Calculated properties

1. amorphous Ga-Zn oxide (Ga:Zn = 5:1), O atom (bonded to 3 Ga at 1.88 to 1.90 Å), defect-free, quenched sample 3: r2SCAN with semicore states (remark: such values missed their lab check; a learned potential made the glass) ¹⁷O quadrupole coupling constant (C_Q) 5.51 MHz